First-principles data

Crystal & Case & Method & Remark & q (E_VBM ≤ E_F ≤ E_CBM, In0.5Ga0.5As) [e] \\
\hline
Ga dangling bond (backed by two As and one O) with Mg in place of the Ga near the interface of Al2O3 on cation-terminated In0.5Ga0.5As(001) & bottom cation-terminated (001) In0.5Ga0.5As/Al2O3 interface #2, site 0.3 Å into In0.5Ga0.5As & r²SCAN & one site in one model; shallow levels aren't counted; the defect moves or rebonds away from this site & 0.00 \\